| Crystal | System | Method | Remark | Result |
|---|---|---|---|---|
| SiOCH model surface of methylated a-SiO2 (2.8 Si-CH3/nm², 1.4 OH/nm²) | reaction O-H* + Mo(PhEt)2 → O-Mo(PhEt)(PhEt·H)* (Mo(PhEt)2 = bis(ethylbenzene)molybdenum), cell footprint 1.45 nm², gas pressure set to 10 Pa | transition-state theory on rev-vdW-DF2//r2SCAN+rVV10 | this method missed its lab check on sticking probabilities; a lower path may exist; one patch of a glass that a learned potential made; the product can fall back, so it assumes a further step that takes 1 s; the saddle may be that of another motion; the slab may have a lower form | log10 of the net rate per site in s⁻¹, ignoring competing reactions (150 °C) -11.2; log10 of the net rate per site in s⁻¹, ignoring competing reactions (250 °C) -12.0; log10 of the net rate per site in s⁻¹, ignoring competing reactions (350 °C) -12.5; log10 of the net rate per site in s⁻¹, ignoring competing reactions (450 °C) -12.9 |
| Y(SiH3)Cl2 → YCl2 + SiH3 (gas phase) | - | CCSD(T)//ωB97X-D3(BJ) | not checked against measurements | bond dissociation energy at 0 K 2.47 eV |
| cuprite (Cu2O) | pair made of a H interstitial and a H interstitial, charge 0, atom: Cu with 2 O at 1.84 to 1.85 Å, 3.2 Å from the defect | DFT (r2SCAN) | - | Bader charge of Cu (ground state) 0.58 e; change in the Bader charge of Cu (from the perfect crystal) 0.03 e |
| gas-phase silyl group transfer between MoCl4 and SiH2Cl2 producing Mo(SiHCl2)Cl3 and HCl | - | ωB97M-V//ωB97X-D3(BJ) (ωB97X-V for some structures) | not checked against measurements | activation enthalpy at 298 K (from separated reactants, triplet path) 147.6 kJ/mol |